DFT results

Task: estimate the r2SCAN meta-GGA result for YLaGe in I4/mmm.
Answer: main component V_zz of the EFG tensor at La -1.09 ×10²¹ V/m², La quadrupolar asymmetry parameter η_Q 0.00, magnitude of the La quadrupole coupling constant 5.44 MHz, highest-frequency La NQR line 1.17 MHz, main component V_zz of the EFG tensor at Y 7.04 ×10²¹ V/m² and Y quadrupolar asymmetry parameter η_Q 0.76

Task: estimate the r2SCAN meta-GGA result for ScCuSn2 in Cmcm.
Answer: main component V_zz of the EFG tensor at Sc 1.27 ×10²¹ V/m², Sc quadrupolar asymmetry parameter η_Q 0.47, magnitude of the Sc quadrupole coupling constant 6.77 MHz, highest-frequency Sc NQR line 1.42 MHz, main component V_zz of the EFG tensor at Cu 1.81 ×10²¹ V/m² and Cu quadrupolar asymmetry parameter η_Q 0.01

Q: What does r2SCAN+rVV10 give for C17H17ClIN3O in Cc?
A: The main component V_zz of the EFG tensor at O is 17.8 ×10²¹ V/m², the O quadrupolar asymmetry parameter η_Q is 0.78, the magnitude of the O quadrupole coupling constant is 11.0 MHz, the highest-frequency O NQR line is 3.02 MHz, the main component V_zz of the EFG tensor at I is 2.13 ×10²¹ V/m² and the I quadrupolar asymmetry parameter η_Q is 0.56.

Q: What does r2SCAN+rVV10 give for ScCuEuTe3 in Cmcm?
A: The main component V_zz of the EFG tensor at Eu is -4.61 ×10²¹ V/m², the Eu quadrupolar asymmetry parameter η_Q is 0.20, the magnitude of the Eu quadrupole coupling constant is 101 MHz, the highest-frequency Eu NQR line is 29.9 MHz, the main component V_zz of the EFG tensor at Cu is 0.55 ×10²¹ V/m² and the Cu quadrupolar asymmetry parameter η_Q is 0.22.